Calculated properties

At the rev-vdW-DF2 level, an ordered monolayer of the alkene C8H7F9 (Ge-H* + R-CH=CH2 → Ge-CH2CH2R*, R = 1H,1H,2H,2H-perfluorohexyl) on H–Ge(100)-2×1 (two H per dimer, one on each Ge) (grafting density 3.13 molecules/nm², 2 per simulation cell) (remark: this kind of calculation missed its lab check; such changes were mostly too negative) shows a coating-induced vacuum level shift without band bending of 0.07 eV.

According to hybrid DFT (HSE06), Fe in an interstitial position in alpha-quartz germanium dioxide (space group P3121) (remark: a lower state may be missing; a further charge may be stable; this method missed its lab check) has a highest stable charge state of 3 e and a lower end of the stable charge-state range of 0.00 e.